DFT results

Crystal & Space group & Case & measured & Functional & Remark & Result \\
\hline
chalcopyrite GaAlAs2 & I-42d & temperature: 300, grain: 20 & Al0.5Ga0.5As (alloy, F-43m): thermal conductivity = 11 W/(m K) (alloy) & DFT-HSE06 & - & lattice thermal conductivity in its best direction at 300 K by the Boltzmann equation in HSE06 40.88 W/(m K); mean lattice thermal conductivity with one isotope of each element at 300 K by the Boltzmann equation in HSE06 40.82 W/(m K); share of the heat-carrying phonons' scattering that is by four-phonon collisions at 300 K by the Boltzmann equation in HSE06 8.6 %; free path beyond which half of the heat is carried at 300 K by the Boltzmann equation in HSE06 465.8 nm; lattice thermal conductivity along a at 300 K by the Boltzmann equation in HSE06 40.88 W/(m K); lattice thermal conductivity along b at 300 K by the Boltzmann equation in HSE06 40.88 W/(m K) \\
Sc$_{5}$P$_{4}$S & I4/m & (001) facet & - & DFT-r2SCAN & - & surface energy 0.79 J/m2 \\
YMoB4 & Pbam & temperature: 300 & - & Boltzmann equation in the hybrid HSE06 & - & mean lattice thermal conductivity at 300 K by the Boltzmann equation in HSE06 49.35 W/(m K); lattice thermal conductivity in its worst direction at 300 K by the Boltzmann equation in HSE06 44.71 W/(m K); ratio of the best direction's lattice thermal conductivity to the worst's at 300 K by the Boltzmann equation in HSE06 1.22; mean width of the phonons, as a share of their frequency, at 300 K by the Boltzmann equation in HSE06 0.36 %; share of the lattice thermal conductivity that is tunnelling between modes at 300 K by the Boltzmann equation in HSE06 0.57 % \\
NbI$_{2}$Br$_{2}$ & Immm & (011) facet & - & r2SCAN+rVV10 & - & surface energy 0.13 J/m2 \\
PtTi$_{3}$N$_{2}$ & P6$_{3}$/mmc & - & - & DFT-r2SCAN & - & width of the hyperbolic range of photon energy 0.00 eV; chroma C* 2; lightness L* 79; redness a* 2; yellowness b* -1; least plasma energy over polarisations 3.30 eV \\
VO & Pmmn & - & VO (NaCl structure, Fm-3m): density = 5.6 g/cm³ (about 15% Schottky vacancies, pyknometry); VO (cubic, Fm-3m): cohesive energy = 6.1555 eV per atom (0 K) & DFT-r2SCAN & - & density 5.71 g/cm³; energy above competing phases 34 meV/atom; cohesive energy 5.97 eV/atom \\
RbMg$_{4}$P$_{3}$ & P4/mmm & (001) facet & - & r2SCAN+rVV10 & - & ionization energy 2.74 eV \\
B20 FeGe & P213 & (100) surface & - & DFT-r2SCAN & - & work function 4.49 eV \\
urea (CH$_{4}$ON$_{2}$) & - & - & - & DFT-r2SCAN & - & density 1.37 g/cm³; energy above competing phases -2 meV/atom; cohesive energy 4.22 eV/atom \\
VSeBr & I-4m2 & - & - & DFT-r2SCAN & - & shear modulus 22 GPa; Young's modulus 55 GPa \\
La$_{2}$Pt$_{3}$P & R$\bar{3}$m & - & - & DFT-r2SCAN & - & bulk modulus 137 GPa \\
chalcopyrite cadmium silicon arsenide & I$\bar{4}$2d & temperature: 300, mass of: Cd, mass: 24.3 & - & Boltzmann equation in r2SCAN+rVV10, with Cd's mass set to 24.3 & - & share of the lattice thermal conductivity that is tunnelling between modes at 300 K by the Boltzmann equation in r2SCAN, with one element's mass changed 0.75 %; share of the heat-carrying phonons' scattering that is by four-phonon collisions at 300 K by the Boltzmann equation in r2SCAN, with one element's mass changed 15.7 %; free path beyond which half of the heat is carried at 300 K by the Boltzmann equation in r2SCAN, with one element's mass changed 188.8 nm; lattice thermal conductivity along a at 300 K by the Boltzmann equation in r2SCAN, with one element's mass changed 16.29 W/(m K); lattice thermal conductivity along b at 300 K by the Boltzmann equation in r2SCAN, with one element's mass changed 16.29 W/(m K); lattice thermal conductivity along c at 300 K by the Boltzmann equation in r2SCAN, with one element's mass changed 13.77 W/(m K) \\
Be$_{2}$SeS & P$\bar{4}$m2 & - & - & Boltzmann equation in the hybrid HSE06 & - & share of the lattice thermal conductivity that is tunnelling between modes at 300 K by the Boltzmann equation in HSE06 0.00 %; ratio of the best direction's lattice thermal conductivity to the worst's at 300 K by the Boltzmann equation in HSE06 1.39; lattice thermal conductivity in its worst direction at 300 K by the Boltzmann equation in HSE06 66.74 W/(m K); mean width of the phonons, as a share of their frequency, at 300 K by the Boltzmann equation in HSE06 0.20 %; mean lattice thermal conductivity in HSE06 at 300 K 84.2 W/(m K) \\
Fe$_{3}$Pd$_{8}$ & C2/m & - & - & DFT-r2SCAN & - & net magnetic moment 1.11 μB/atom \\
Ag$_{2}$CdSiSe$_{4}$ & I$\bar{4}$2m & - & - & r2SCANh & without LO-TO splitting & highest zone-center phonon frequency 417 cm-1 \\
Ga$_{3}$VO$_{7}$ & R3m & (13$\bar{4}$1) facet & - & DFT-r2SCAN & - & surface energy 1.04 J/m2 \\
Bi4CdO9 & P2/c & - & - & DFT-r2SCAN & - & bulk modulus 97 GPa \\
PtSi3P2 & P1 & - & - & DFT-HSE06 & - & complexity factor of the electrons in HSE06 1.7; electron mass in HSE06, in the lightest direction 0.14 mₑ; electron mass in HSE06, in the heaviest direction 1.62 mₑ; least vertical distance from the electrons' band to the next, near its edge, in HSE06 0.72 eV; assured complexity factor of the electrons in HSE06 1.7; assured density-of-states mass of the electrons in HSE06 0.37 mₑ \\
CaSi$_{7}$N$_{10}$ & Pc & - & - & r2SCAN+rVV10 & - & calculated band gap 4.21 eV \\
LiVO$_{3}$ (lithium metavanadate) & R$\bar{3}$ & (10$\bar{1}$7) facet & - & DFT-r2SCAN & - & surface energy 0.47 J/m2 \\
LiNbB$_{4}$ & P6/mmm & - & - & DFT-r2SCAN & - & net magnetic moment 0.00 μB/atom \\
Sc5Sb4Se & Immm & - & - & DFT-r2SCAN & - & formation energy -1.26 eV/atom \\
Sr4ZnIr3O12 & P-1 & - & - & DFT-r2SCAN & - & largest atomic moment 0.92 μB; magnetisation 0.24 T; size of the spin polarisation at Fermi level 96 %; lead of parallel spins over the best other order 6 meV per magnetic atom \\
SmAgSe2 & P-421m & - & - & DFT-r2SCAN & 4f levels left out & calculated band gap 1.35 eV \\